Computed values

BaAuO2 (space group C2/m)
functional: r²SCAN+D3(BJ)-ATM
volume: 23 Å³ per atom